With WC, we obtain for Mg2Y3Al (space group P-3m1) (remark: doubtful: it includes the strain energy of another functional's geometry) a formation energy of -0.23 eV/atom. Calculations on LiYCu2P2 (space group P-3m1, no. 164) with HSE (remark: doubtful: it includes the strain energy of another functional's geometry) yield a formation energy of -0.93 eV/atom. With r²SCAN, we obtain for KBaSb (space group P63/mmc, no. 194) a formation energy of -1.02 eV/atom. With GGA-PBEsol, we obtain for TiCoNiAl2 (space group Pm) (1 + 1 superlattice) a formation energy of -0.23 eV/atom.